Simulation summary

[HSE06] CsAgSnCl6 [P312]: calculated lowest direct band-gap energy E_dir = 3.211 eV
[PET-OMAD-S (machine-learned potential)] Cu₂STe(110) surface [I4̄2d, no. 122], 3.9 Å slab: E_surf = 0.39 J/m^2
[r2SCAN-L] YPtAg2 [I4/mmm]: density of states N(E) averaged over approximately EF ± 0.2 eV = 0.315 states/eV per atom, mean carrier speed at the Fermi energy = 6.287 10⁵ m/s
[PET-OMat-S (machine-learned potential)] AlIrLu(101̄0) surface [P6̄2m, no. 189], 17.9 Å slab: E_surf = 1.41 J/m^2
[HSE06] SnZn₂Mg₃(110) surface [P4/mmm, no. 123], 11.7 Å slab: calculated Eg = 0.00 eV
[OFR2] AuYSi [P6₃/mmc, no. 194]: density of states N(E) averaged over approximately EF ± 0.4 eV = 0.422 states/eV per atom
[r2SCAN] PdTa₃(100) surface [Cmmm, no. 65], 3.4 Å slab: density of states N(E) averaged over approximately EF ± 0.2 eV = 1.073 states/eV per atom
[PBEsol] Cd₃MgGe₂ [Pn3̄m, no. 224]: density of states N(E) averaged over approximately EF ± 0.4 eV = 0.214 states/eV per atom, enthalpy of mixing ΔH_mix from the Fm3̄m end members Mg₂Ge and Cd₂Ge = -7.503 meV per atom
[PET-OMAD-S (machine-learned potential)] HgCdSSe [P3m1, no. 156]: bulk modulus K = 54 GPa
[PBEsol] CuAgSb(100) surface [I4/mmm, no. 139], 4.2 Å slab: work function = 4.17 eV
[SOGGA] Al₃Ni₃PtRu [Amm2, no. 38]: volume per atom = 12.3 Å^3/atom
[GAM] ZnYPS, neutral P antisite on the S site (P_{S}) in a sheet, supercell of 32 atoms: total magnetic moment per cell = 1 μB